With BEEF-vdW, we obtain for YScCS (P-3m1) an atomic volume of 17.4 Å3/atom.

Calculations on potassium iridium telluride (KIrTe2) (P-3m1) with PBEsol yield a formation energy from the elements of -0.52 eV per atom.

With AM05, we obtain for scandium niobium germanide (ScNbGe) (P4/nmm) a density of electronic states g(E) within roughly 0.4 eV on either side of the Fermi level of 0.773 states/eV per atom.

Calculations on sodium cesium tantalum sulfide (NaCsTa2S4) (P-3m1) with HSE06 (remark: doubtful: it includes the strain energy of another functional's geometry) yield a formation energy from the elements of -1.21 eV per atom.